DFT results

Calculations on the reaction MoF5* + H2 → MoHF4* + HF on amorphous Ta2O5 with 4.7 OH per nm², carrying the product of O-H* + MoF6 → O-MoF5* + HF (1.27 nm² surface unit cell) with r2SCAN+rVV10 (remark: not checked against measurements; a lower path may exist; one patch of a glass that a learned potential made; the precursor's own reaction is doubtful; the slab has a lower form) yield an activation energy Ea referenced to the adsorbed state of 1.39 eV and an apparent activation energy relative to the separated reactants of 1.31 eV.
With r2SCAN-D4//ωB97X-D3(BJ), we obtain for the formation of the TaHF3⁺/F⁻ ion pair in electron collisions with free TaHF4 molecules (remark: not checked against measurements) an Eth (thermochemical, 0 K) of 10.48 eV.